Simulation summary

[GGA-PBEsol] (0 0 1)-oriented ordered CoGe0.5Si0.5 surface in P21, 9.0-Å-thick slab: specific surface energy = 2.22 J/m^2
[GGA-PBE] NiTiGe2, (110)-oriented slab, thickness: approx. 10 Å, indexing: ordered cell, substitution: Ir for outermost Ni: average nearest-neighbor distance = 2.475 angstrom, thickness between the outermost atoms = 8.166 angstrom, minimum distance d_min from a substitution site to any atom in the rest of the slab = 2.418 angstrom